r2SCAN+rVV10 predicts that a single Co adatom on Cu(111) with Al in a quarter of its top layer (remark: this method missed its lab check on metal adatoms; the added element's arrangement is assumed) has an adsorption energy from the free atom (negative if bound) of -3.231 eV.